Simulation summary

According to DD-PBE0 on HSE06 geometries, iron substituting for titanium in rutile titanium(IV) oxide (#136) (charge +1, spin 3/2, about C2v symmetry, nucleus: Ti with 6 O at 1.92 to 2.02 Å, 2.94 Å from the atom with the most spin, mean of 2 alike) (remark: not checked against measurements; this charge is never the stable one; the ground state is unsure) has a nuclear quadrupole coupling constant CQ of ⁴⁷Ti of -19.5 MHz.